Computed values

crystal & case & functional & remark & result \\
\hline
rearranged form of amorphous Si$_3$N$_4$ with F and NH, after adsorbing 1.7 HF per nm² & 1.16 nm² cell & r2SCAN+rVV10 & a rebuilt layer, which a real surface needn't reach; from a provisional projection; one patch of a glass that a learned potential made & mean ICOHP of the intact back bonds to N before the modification (surface Si bonded to 1 F of the added atoms) -7.91 eV; mean ICOHP of the intact back bonds to N after the modification (surface Si bonded to 1 F of the added atoms) -8.31 eV \\
Br-covered ZrN(100) at a coverage of 2.4 Br atoms/nm², starting from the clean surface & 0.84 nm² cell & r2SCAN+rVV10 & from a provisional projection & mean ICOHP of the intact back bonds to N before the modification (surface Zr bonded to 1 Br of the added atoms) -3.69 eV; mean ICOHP of the intact back bonds to N after the modification (surface Zr bonded to 1 Br of the added atoms) -3.29 eV \\